First-principles data

crystal  space group  theory  remark  theoretical VBM–CBM gap [eV]
PbMoCSn  P3m1  rev-vdW-DF2  -  0.00
cubic CdLu4Ni  F-43m, No. 216  HSE  doubtful: the step to a band edge, which was taken from another method's bands, may not hold here  0.00